PBEsol predicts that adsorbed atomic N on the (0001) surface of Ru (space group P63/mmc) (unreconstructed, with the A step (close-packed, with a square microfacet), on the vicinal (01-19) surface with terraces 10.5 Å wide on average, between A and B steps in turn, one N per 8.1 Å of step, with N at the step, in an fcc hollow, bonded to 1 Ru of the step's edge and 2 Ru of the terrace) has a height above the unrelaxed step edge of 1.24 Å, an offset from the unrelaxed step edge towards the lower terrace of -1.59 Å and a shortest N-Ru distance of 1.94 Å.
PBEsol predicts that adsorbed atomic Cl on the (100) surface of Cu (space group Fm-3m) (unreconstructed, with the step along [011], on the vicinal (9 -1 1) surface with terraces 11.4 Å wide, one Cl per 7.6 Å of step, with Cl at the step, bonded to 2 Cu of the step's edge) has a height above the unrelaxed step edge of 1.63 Å, an offset from the unrelaxed step edge towards the lower terrace of 0.70 Å and a shortest Cl-Cu distance of 2.21 Å.
PBEsol gives adsorbed H* on the (111) facet of Pt (space group Fm$\bar{3}$m, #225) (stepped (557) surface, no reconstruction, close-packed A steps separated by 13.6 Å terraces, H adsorbed every 8.3 Å along the step in a threefold fcc site formed by 1 terrace and 2 step-bottom Pt atoms) a height above the unrelaxed step edge of -1.21 Å, an offset from the unrelaxed step edge towards the lower terrace of 2.48 Å and a shortest H-Pt distance of 1.83 Å.